Task: estimate the BLYP result for TaIrCu4 (space group F-43m).
Answer: average volume per atom 13.5 Å³/atom